Computed values

GGA-PBE gives PtTe2 (P-3m1) (remark: doubtful) an average v$_{F}$ of 5.256 10⁵ m/s.
PBE+D3 predicts that LuIn$_{3}$ (Pm$\bar{3}$m) (remark: doubtful) has an average v$_{F}$ of 7.129 10⁵ m/s.
GGA-PBEsol gives TaNbAsP (Imm2) (remark: doubtful) an average v$_{F}$ of 3.162 10⁵ m/s.
r2SCAN+rVV10 gives Al2Cu (P-3m1) (remark: doubtful) an average v$_{F}$ of 9.596 10⁵ m/s.